Computed values

With r²SCAN+rVV10, we obtain for CuPt-ordered In0.5Ga0.5Sb a bulk elastic modulus of 50 GPa.
With r2SCAN, we obtain for rhombohedral ScGa(BO3)2 [R-3] a bulk elastic modulus of 194 GPa.
With r2SCAN, we obtain for TmMn6GaGe5 [Cmm2] a bulk elastic modulus of 67 GPa.
With r2SCAN, we obtain for Cs3Au7In10 [P-3m1] a bulk elastic modulus of 32 GPa.
Calculations on Hg2SiSe4 [I-42m] with r²SCAN+rVV10 yield a bulk elastic modulus of 34 GPa.
With r2SCAN, we obtain for cubic SrLaZnTl [F-43m] a bulk elastic modulus of 41 GPa.
With r2SCAN, we obtain for trigonal CuNb2BSe2 [P3m1] a bulk elastic modulus of 138 GPa.
Calculations on monoclinic CaVP4O12 [C2/c] with r²SCAN+U yield a bulk elastic modulus of 53 GPa.
With r²SCAN+U, we obtain for orthorhombic KFeO2 (potassium ferrite) [Pna21] a bulk elastic modulus of 57 GPa.
Calculations on tetragonal Fe9AsTe7 [P4mm] with r2SCAN yield a bulk elastic modulus of 23 GPa.
With r2SCAN, we obtain for triclinic Na3Li2BaNbNiAs4 [P1] a bulk elastic modulus of 37 GPa.
Calculations on Fe8Co3Pt [I4/mmm] with r2SCAN yield a bulk elastic modulus of 200 GPa.